Compound  Symmetry  Method  Hyperbolic window width [eV]  Mean imaginary dielectric constant ε₂ due to interband transitions at wavelengths of 800 to 2500 nm
Ni9AlSb2  P4/mmm  r2SCAN meta-GGA  0.00  53
Au3Ca2Ga  Pmm2  r2SCAN meta-GGA  0.61  34
GaGe2Ni8  C2/m  r2SCAN meta-GGA  0.00  40
Al12Pt7Sc2  P-6  r2SCAN meta-GGA  0.00  53
Al6GaZn8  P-3  r2SCAN meta-GGA  0.00  113
Au3BiSr2Zn4  P-4m2  r2SCAN meta-GGA  0.00  40
Ag2Al2CaMg  P-3m1  r2SCAN meta-GGA  0.47  21
Ca8LaPt6  R-3  r2SCAN meta-GGA  0.00  34
PtRh6  C2/m  r2SCAN meta-GGA  0.00  62
Ru4Rh3Pt2  C2/m  r2SCAN meta-GGA  0.00  113
Ca2Se4SrY  P2/m  r2SCAN+rVV10  0.00  0.73
BaNi2Sb2  P21/m  r2SCAN meta-GGA  0.00  24